According to DFT (PBEsol), the Ca_{Ni}⁰ defect in CaNi₄Al₈ (C2/m) (26-atom cell) has a density of states within about 0.4 eV of the Fermi level of 0.342 states/eV per atom.

According to HISS, the (110) surface of Nb3Au (P4/mmm) (11.9 Å film) (remark: doubtful: it includes the strain energy of another functional's geometry) has a surface energy of 2.2 J/m².

According to optB88-vdW, the (010) surface of Hf2ZrIn3 (Cmmm) (13.1 Å film) has a density of states within about 0.2 eV of the Fermi level of 0.700 states/eV per atom.

At the vdW-DF-cx level, the V_{Al}⁰ defect (site 1 of 3) in ordered In₀.₂₅Al₀.₇₅P (R3m) (32-atom cell) shows a net spin moment of the cell of 0.942 μB and a largest spin moment on one atom of 0.105 μB.